Simulation summary

When YSc2NiCu2Al3 (Amm2, No. 38) is calculated with DFT-r2SCAN, the DOS at the Fermi level is 0.70 per eV per atom.
We ran DFT-r2SCAN on IrAl2 (Cmcm) and found that its DOS at the Fermi level is 0.17 per eV per atom.
When intermetallic Ti4MoGa3 (I4/mmm, No. 139) is calculated with DFT-r2SCAN, the DOS at the Fermi level is 0.58 per eV per atom.
We ran DFT-r2SCAN on intermetallic Mo2Co3Ga (P6_3/mmc, No. 194) and found that its DOS at the Fermi level is 0.81 per eV per atom.